Calculations on Ag2TaXeF11 in P1, triclinic with HSE06 yield a calculated band-gap energy of 2.73 eV.
With PBEsol, we obtain for a ScCoPdSn(1 1 3) slab in P4/nmm, tetragonal a surface energy of 1.54 J/m^2.